DFT results

Crystal, Symmetry, Functional, Remark, net magnetic moment μ [μB/atom]
Nb3Se2, I4/mmm, rev-vdW-DF2, -, 0.00
TaNbTc2, Fm-3m, DFT (r2SCAN), -, 0.00
CdSn2O5, Cmcm, hybrid DFT (HSE06), -, 0.00
Na2Ba6Nb2O9(PO4)2, P-3m1, DFT (r2SCAN), -, 0.00
Ga2Te3, R-3c, r²SCAN+rVV10, -, 0.00
LaPd3Pt2, P6/mmm, DFT (r2SCAN), -, 0.00
NbMoS4, P-6m2, rev-vdW-DF2, -, 0.00
PrScS3, Pnma, DFT (r2SCAN), 4f moments left out, 0.00
BaPdGe2, Cmcm, DFT (r2SCAN), -, 0.00
Rb5As2Br2, C2/m, r²SCAN+rVV10, -, 0.00
ReGa26As27, F-43m, r²SCANh, -, 0.00
Hg2Nb2O7 pyrochlore, -, hybrid DFT (HSE06), -, 0.00
Cs2WO4, Pnma, DFT (r2SCAN), -, 0.00
NaBi3O4Br2, Cmcm, DFT (r2SCAN), -, 0.00
Ba9Ca17ScO27, P3m1, r²SCAN0, -, 0.00
Zr3Ir2Zn, Pmma, DFT (r2SCAN), -, 0.00
Hf3MoCu2, Cmmm, DFT (r2SCAN), -, 0.00
Ga16Al15BAs32, I-42m, r²SCANh, -, 0.00
eight-layer shifted hexagonal perovskite Ba8CoNb6O24, -, DFT (r2SCAN), the magnetic order is undecided, 0.08
β-GaS, -, r²SCAN+rVV10, -, 0.00
YbVO3, P-1, r²SCAN+U, -, 0.20
Sn2O3, R-3, rev-vdW-DF2, -, 0.00
BiZn2FeTi2(PO4)6, R3, r²SCAN+U, the magnetic order is undecided, 0.14
SrAu2Bi4, P42/mnm, r²SCAN+rVV10, -, 0.00
TiCu3, Fm-3m, r²SCAN+rVV10, -, 0.00
Ba3Pd2Zn7, I4/mmm, DFT (r2SCAN), -, 0.00
BaLaTi2O6, P4/mmm, DFT (r2SCAN), the magnetic order is undecided, 0.02
Na2AuSb, Cmcm, r²SCAN+rVV10, -, 0.00
high-temperature tetragonal NbO(PO4), -, hybrid DFT (HSE06), -, 0.00
Ga26VN27, Fm-3m, r²SCANh, the magnetic order is undecided, 0.04
BiZrO4, P-1, r²SCAN+D4, -, 0.00
AgGe2Sb3, Cc, r²SCAN+rVV10, -, 0.00